Simulation summary

| Formula | System | Theory | Remark | Quadrupole coupling constant C_Q of ¹¹⁵In [MHz] |
|---|---|---|---|---|
| amorphous InGaZnO4 | In atom (bonded to 6 O; to 5 O without the defect; 3.77 Å from the defect) at an O vacancy holding one H (charge -1; as H on metal; the missing O was bonded to 2 In, 1 Ga and 1 Zn; nearest metals In at 1.6 Å, In at 2.0 Å, Zn at 2.2 Å, Ga at 3.3 Å and Ga at 3.4 Å) | HSE06 on r2SCAN geometries | such values missed their lab check, which had only other elements; a learned potential made the glass; metals trap two of the electrons, and in HSE06 such forms are almost never as stable as charge +1 | 288 |